Computed values

hydroxylated α-Al₂O₃(0001) (15.3 bridging OH/nm²), C atom (in C4H10O2Sb; bonded to 2 H, O and C; one of 2 alike) of the adsorbed product of the step O-H* + Sb(OEt)3 → O-Sb(OEt)2* + EtOH, adsorbate coverage of 0.73 per nm² by r²SCAN ΔSCF on r²SCAN+rVV10 geometries (remark: not checked against measurements; the product may have lower forms) => initial-state part of the C 1s shift (relative to C bonded to 2 H, O and C in gaseous Sb(OEt)3) -0.63 eV
amorphous InGaZnO_x (In/Ga/Zn molar ratio 2/3/1), O atom (bonded to 2 Ga and 1 Zn; 3.13 Å from the defect) at interstitial H (charge -1; as a hydroxyl; nearest metals Ga at 2.4 Å, Zn at 2.6 Å, In at 2.8 Å, Ga at 3.0 Å and Ga at 3.1 Å) by HSE06 on r²SCAN geometries (remark: such values missed their lab check; a learned potential made the glass; metals trap two of the electrons, and in HSE06 such forms are almost never as stable as charge +1; includes a lasting rearrangement of the glass) => quadrupole coupling C_Q of ¹⁷O 5.19 MHz
activated complex in the gas-phase protolytic reaction between W(NH₂)₃Br₂ and NH₃ that yields W(NH₂)₄Br and HBr, along the doublet reaction coordinate by ωB97X-D3(BJ) => W-Br distance (breaking bond) 3.94 Å, W-Br Mayer bond order (breaking bond) 0.08, H-N distance (breaking bond) 1.57 Å, H-N Mayer bond order (breaking bond) 0.20, W-N distance (forming bond) 2.02 Å, W-N Mayer bond order (forming bond) 0.93
SiH₃CH₃* → SiH₂CH₃* + H* elementary reaction on Si-terminated MnP-type RhSi ((011) facet, axes b < a < c) with an F precoverage of 10.1 per nm², supercell area of 1.58 nm² by rev-vdW-DF2 (remark: the layer has a lower arrangement that the search missed; the surface itself rearranges; counts from the reactant's rearranged layer; may include a further rebuilding of the surface; the barrier may be too low, as DFT didn't follow the whole path) => Si-H distance in the transition state (breaking bond) 1.83 Å, magnitude of the transition state's imaginary frequency (rigid slab) 38 cm-1, net Bader charge on the adsorbate in the transition state 0.28 e, zero-point correction to the forward barrier -0.03 eV
AlN(0001) with every outermost Al singly capped (OH:H₂O = 3:1), after adsorptive uptake of 6.0 HCl nm⁻², removal of one surface atom as AlCl3(g), 1.00 nm² supercell by rev-vdW-DF2//r²SCAN+rVV10 (remark: not checked against measurements; a rebuilt layer, which a real surface needn't reach; an upper bound; the polar slab has an unscreened field; the starting surface has a lower form) => removal energy (at the easiest site found, with any ligands taken from the surface) 3.11 eV
H₂* → 2 H* on Si-terminated MoSi₂(112) (tetragonal phase) at 8.1 Cl nm⁻² precoverage, supercell area of 1.24 nm² by harmonic transition-state theory on rev-vdW-DF2 (remark: this method missed its lab check on clean surfaces' barriers; the layer has a lower arrangement that the search missed; the surface itself rearranges; counts from the reactant's rearranged layer; may include a further rebuilding of the surface; DFT didn't follow the whole path) => log10 of the reaction probability per collision from the gas (300 °C, if the layer doesn't block it) -8.7
amorphous In-Ga oxide (In:Ga = 1:1), O atom (bonded to 3 In; 2.88 Å from the defect) at an O vacancy holding two H (charge 0; as two H on metals; the missing O was bonded to 3 In and 1 Ga; nearest metals In at 1.9 Å, In at 2.1 Å, Ga at 2.4 Å, In at 2.5 Å and In at 3.9 Å) by DFT-r2SCAN (remark: such values missed their lab check; a learned potential made the glass) => quadrupole coupling C_Q of ¹⁷O 4.82 MHz, field-gradient asymmetry η 0.39
AlHI₂ on the Al/Cu-terminated (101) facet of the θ phase of CuAl₂ by rev-vdW-DF2 (remark: this method missed its lab check) => adsorption energy (negative if bound) -1.76 eV, formation energy (against Al(s), HI(g) and H2(g)) -3.18 eV
Ta_Hf near the a-HfO₂/a-SiO₂ interface, within a-HfO₂, 0.1 Å beyond interface 2, first shell of 7 O by HISS (remark: one site in one model; includes a wider rearrangement of the stack; not converged with the cell's size; the same calculation in HSE06 missed its lab check) => effective correlation energy U (charge -1) 0.55 eV, effective correlation energy U (charge -2) -0.15 eV, effective correlation energy U (charge -3) 1.25 eV
β-Ga2O3 (C2/m) with Mn on 8.33% of the Ga sites (3.2×10²¹ cm⁻³), periodic array of neutral dopants, site beside 6 O, at the undoped r2SCAN lattice, site symmetry m, no spin-orbit coupling by TASK on r²SCAN geometries (remark: not checked against measurements; another form is close in energy, and other methods may prefer it; one dopant per cell can't show mixed charge states) => number of free carriers per dopant in the host's bands 0.00
4H-silicon carbide (P6₃mc), complex formed by a Si-on-C antisite and substitutional vanadium on the Si site, 4H polytype, charge -1, C3v symmetry, atom: the defect's Si, with 3 Si and 1 V as neighbours by HSE06 at r²SCAN's lattice => single-atom (Einstein) wavenumber (stiffest axis, with all other atoms held) 479 cm-1
free-standing (1̄11) slab of monoclinic (P21/c) HfO₂ with 5 cation layers, surface oxygen replaced by fluorine (2 F per O), 4 O exchanged per side per 44 Å² by one-shot HSE06 on r²SCAN+rVV10 orbitals and geometries (remark: not checked against measurements) => change in ionisation energy from the bare film (from the bulk band edge, mean of both faces) 2.39 eV
the reaction Mo(acac)3(g) + SiH4(g) → Mo(s) + SiH3OC(CH3)(CHC(CH3)(O))(g) + 8/5 CH2CCHCCH(g) + 2 CO2(g) + 43/10 H2(g), acac: acetylacetonate by r²SCAN+rVV10//rev-vdW-DF2 (remark: this method missed its lab check, putting depositions too far uphill) => electronic reaction energy 9.87 eV, reaction free energy with each gas at 1 bar (200 °C) 3.93 eV, reaction free energy with each gas at 1 bar (300 °C) 2.90 eV, reaction free energy with each gas at 1 bar (400 °C) 1.87 eV
bimolecular gas-phase addition step SiH₂Cl₂ + CrO₂Cl₂ → CrO(SiH₂ClO)Cl₃ by PBE0-D3(BJ)//ωB97X-D3(BJ) (remark: not checked against measurements) => reaction enthalpy at 298 K 67.4 kJ/mol
cubic zinc-blende AlN with 12.5% of the cations substituted by Mg and 4.17% by W, zero external stress, random alloy modelled by one Al₄₀Mg₆W₂N₄₈ SQS by DFT (LDA) (remark: the same calculation in HSE06 missed its lab check) => calculated band gap (counting any defect levels) 1.0 eV
one monolayer of SnSiS₂ in the SnS structure type, oriented with Si,S above and Sn,S below, second-lowest form kept from a search in a 2×2 cell, on the polar form's lattice, space group P1 by r²SCAN+rVV10 (remark: not checked against measurements; only roughly relaxed, and may have returned to the polar or another known form) => magnitude of the electrostatic potential step across it 0.83 V, thickness between its outer atomic planes 3.23 Å
gaseous Sc(NH2)(NEtMe)2⁺, doublet, rearranged, cation of: amidobis(ethylmethylamido)scandium by ωB97X-D3(BJ) => Hirshfeld charge on the Sc atom 0.62 e, Hirshfeld spin population on the Sc atom 0.02
LiF(100) surface, ligand transfer F* + CH3COCl → Cl* + CH3COF, which hands Cl to a top Li atom (originally bonded to 5 F), 1.18 nm² supercell by r²SCAN+rVV10 (remark: the saddle may be that of another motion) => Bader charge of the reacting Li atom at the transition state 0.91 e, Bader charge of the reacting F atom at the transition state -0.69 e, Bader charge of the reacting C atom at the transition state 1.56 e, Bader charge of the reacting Cl atom at the transition state -0.77 e
gaseous TiOCl, name: chlorooxotitanium by binary-encounter-Bethe (BEB) theory on G0W0 levels//ωB97X-D3(BJ) (remark: not checked against measurements) => peak total electron-impact ionization cross section 9.21 Å², electron energy at the peak of the ionization cross section 77 eV
O vacancy near an interface of the Hf₀.₅Zr₀.₅O₂/SiO₂/Si(001) stack, 1.7 Å into the amorphous Hf0.5Zr0.5O2 from interface 2, the first interface of SiO2 with Hf0.5Zr0.5O2, at a site bonded to 3 Hf, Fermi level at the VBM of Si, against O2 molecules by DFT-HSE06 (remark: one site in one model; not converged with the cell's size; a lower structure may be missing; not checked against measurements) => formation energy (charge +2) 4.39 eV
amorphous InGaZnO_x (In/Ga/Zn molar ratio 10/1/1), O atom (bonded to 4 In at 2.10 to 2.37 Å), melt-quench model no. 7, without defects by r²SCAN with semicore states (remark: such values missed their lab check; a learned potential made the glass) => quadrupole coupling C_Q of ¹⁷O 2.00 MHz
N₂H₄(ad) → NH₂NH(ad) + H(ad) on Cp/Ir(211) (Cp precoverage 1.6 × 10¹⁴ cm⁻²), supercell area of 1.82 nm² by harmonic transition-state theory on rev-vdW-DF2 (remark: this method missed its lab check on clean surfaces' barriers; any barrier to entering the layer is left out) => log10 of the reaction probability per collision from the gas (300 °C, if the layer doesn't block it) 0.0
rutile GeO2 (P42/mnm), Ru on Ge's site, net spin 3 μB at charge +1 and 2 μB at charge 0 by DFT-r2SCAN (remark: such values missed their lab check) => emission width at 0 K (electron capture at charge +1) 0.52 eV
polar orthorhombic (Pca21) HfO2 with Gd on 6.25% of the cation sites and compensating vacancies on 1.56% of the O sites, (001) film at -2% biaxial strain, one quasi-random Hf30Gd2O63 cell, uniform polarization reversal through the tetragonal structure by DFT-r2SCAN (remark: not checked against measurements) => switching barrier 64.9 meV per formula unit, energy of the reversed state relative to the start, with the dopants left in place 26.7 meV per formula unit, spontaneous polarization (half the charge switched along c) 53.0 μC/cm²